DFT results

H_i in the interfacial region of SiO<sub>2</sub> on Ge(001) (2.4 Å inside a-SiO<sub>2</sub> from interface 2, coordinated by 1 O (q = +1) or 1 H (q = -1)) was studied in HISS (remark: one site in one model; shallow levels aren't counted; the defect moves or rebonds away from this site; its depth differs with its charge), where its preferred charge state for a Fermi level at the Ge valence-band edge equals 1 e and its equilibrium charge state at E<sub>F</sub> = E<sub>C</sub> in Ge equals -1 e.